DFT results

CaSe(100) (Fm-3m)/CdCN2(11-20) (R-3m) interface by r2SCAN+rVV10 -> work of separation 0.620 J/m², shortest distance across 2.46 Å, interface dipole 0.0680 eV
Fm-3m Pt(110) on P-42m AgIn5Se8(001) by r2SCAN+rVV10 (remark: this method failed a lab check: work of separation) -> work of separation 1.81 J/m²
Ba2PCl(10-14) (R-3m)/BaSnO3(100) (Pm-3m) interface by r2SCAN+rVV10 -> work of separation 1.82 J/m², shortest distance across 2.53 Å, interface dipole -0.653 eV
RuAl(100) (Pm-3m)/BaCl2(100) (Pnma) interface by r2SCAN+rVV10 (remark: this method failed a lab check: work of separation) -> work of separation 0.975 J/m²
TaB2(0001) (P6/mmm)/SnO(001) (P4/nmm) interface by r2SCAN+rVV10 (remark: this method failed a lab check: work of separation) -> work of separation 1.79 J/m²
Nb(110) (Im-3m)/NbSe2(0001) (P63/mmc) interface, coincidence cell 2 by r2SCAN+rVV10 -> work of separation 2.48 J/m², shortest distance across 2.58 Å, contact potential -1.10 eV
Fm-3m MgS(100) on I-42d CdSnP2(100) by r2SCAN+rVV10 -> work of separation 0.280 J/m², shortest distance across 2.17 Å, interface dipole -0.359 eV
NaBr(110) (Fm-3m)/CuGaS2(101) (I-42d) interface, coincidence cell 2 by r2SCAN+rVV10 -> work of separation 0.482 J/m², shortest distance across 2.56 Å, interface dipole -1.71 eV
Cs2PtC2(11-20) (P-3m1)/ZrO2(100) (Pca21) interface, coincidence cell 2 by r2SCAN+rVV10 -> work of separation 0.732 J/m², shortest distance across 2.76 Å, interface dipole -2.07 eV
CaO(100) (Fm-3m)/CsPbF3(100) (Pm-3m) interface by r2SCAN+rVV10 -> work of separation 0.792 J/m², shortest distance across 2.30 Å, interface dipole -0.604 eV
RuP2(010) (Pnnm)/TiO2(110) (P42/mnm) interface by r2SCAN+rVV10 -> work of separation 0.762 J/m², shortest distance across 1.59 Å, interface dipole 0.155 eV
Fm-3m BaS(100) on P42/mnm TiO2(100) by r2SCAN+rVV10 -> work of separation 0.572 J/m², shortest distance across 2.67 Å, interface dipole -0.883 eV
Cu2O(111) (Pn-3m)/ScAlN2(100) (Pmc21) [wurtzite (11-20)] interface by r2SCAN+rVV10 -> work of separation 2.01 J/m², shortest distance across 1.78 Å, interface dipole -0.00293 eV
P4/mmm TaRu(101) on Fm-3m KF(100), fit 2 by r2SCAN+rVV10 (remark: this method failed a lab check: work of separation) -> work of separation 0.831 J/m²
Nb3Sn(110) (Pm-3n)/TaN(10-10) (P-6m2) interface by r2SCAN+rVV10 -> work of separation 3.67 J/m², shortest distance across 2.00 Å, contact potential -1.74 eV
Fm-3m LaSe(100) on P2/c MgWO4(010) by r2SCAN+rVV10 (remark: this method failed a lab check: work of separation) -> work of separation 0.729 J/m²
Fd-3m NdPt2(100) on Fm-3m Cu(100) by r2SCAN+rVV10 -> work of separation 2.99 J/m², shortest distance across 2.51 Å, contact potential -0.322 eV
Cr(110)/scheelite-type BaWO4(101) stack by r2SCAN+rVV10 (remark: this method failed a lab check: a work of adhesion's change between two substrates) -> work of separation 0.740 J/m², work of adhesion (at most twice the metal's surface energy) 0.742 J/m², contact angle 140 degrees
bilayer FeC2N2S2 by r2SCAN+rVV10 -> work of separation 0.220 J/m², shear stiffness 11.8 GPa/nm, gap between the layers' outermost nuclei 2.69 Å
Au(001)/Ga2O3(01−12) (corundum type) stack by r2SCAN+rVV10 (remark: this method failed a lab check: a work of adhesion's change between two substrates) -> work of separation 1.03 J/m², work of adhesion (at most twice the metal's surface energy) 1.03 J/m², contact angle 105 degrees
P63/mmc WS2(0001) on Fm-3m RbH(100) by r2SCAN+rVV10 -> work of separation 0.246 J/m², shortest distance across 3.43 Å, interface dipole 0.893 eV
P63/mmc LaSeF(10-10) on Fm-3m CaTe(100) by r2SCAN+rVV10 -> work of separation 0.424 J/m², shortest distance across 2.12 Å, interface dipole -0.208 eV
Fm-3m Ca(110) on Pm-3m Ca3SnO(110) by r2SCAN+rVV10 (remark: this method failed a lab check: work of separation) -> work of separation 1.09 J/m²
WC(10-10) (P-6m2)/Ge4As2Te7(0001) (R-3m) interface by r2SCAN+rVV10 (remark: this method failed a lab check: work of separation) -> work of separation 0.718 J/m²
Rh2P(110) (Fm-3m)/La2Hf2O7(110) (Fd-3m) interface by r2SCAN+rVV10 (remark: this method failed a lab check: work of separation) -> work of separation 0.888 J/m²
TiO2(112) (I41/amd)/Lu2WO6(100) (P2/c) interface, coincidence cell 2 by r2SCAN+rVV10 -> work of separation 1.28 J/m², shortest distance across 1.82 Å, interface dipole 0.964 eV
P3121 AlAsO4(0001) on P-3m1 Hf2N2S(0001) by r2SCAN+rVV10 -> work of separation 1.32 J/m², shortest distance across 1.84 Å, interface dipole 0.534 eV
P2/c GdTaO4(001) on P63mc InN(10-10) by r2SCAN+rVV10 -> work of separation 1.59 J/m², shortest distance across 2.16 Å, interface dipole 0.515 eV
MgWO4(110) (P2/c)/BaZnF4(010) (Cmc21) interface by r2SCAN+rVV10 -> work of separation 0.631 J/m², shortest distance across 1.98 Å, interface dipole 0.917 eV
BiInO3(010) (Pna21)/BaBiO3(111) (C2/m) interface, coincidence cell 2 by r2SCAN+rVV10 -> work of separation 1.46 J/m², shortest distance across 2.16 Å, interface dipole 0.880 eV
RbSmS2(10-14) (R-3m)/SiO2(100) (I-42d) interface by r2SCAN+rVV10 -> work of separation 0.598 J/m², shortest distance across 2.12 Å, interface dipole -2.11 eV
Ni3S2(10-11) (R32)/SrTiO3(100) (Pm-3m) interface by r2SCAN+rVV10 (remark: this method failed a lab check: work of separation) -> work of separation 1.11 J/m²